Computed values

Crystal	Symmetry	System	Method	Density of states within about 0.2 eV of the Fermi level [states/eV per atom]	Mean Fermi velocity [10⁵ m/s]	Spin polarisation near the Fermi level [%]	Largest spin moment on one atom [μB]
FeNiPt2	No. 123	-0.75% (001) biaxial strain	LDA (VWN)	1.015	2.902	-56.04	3.082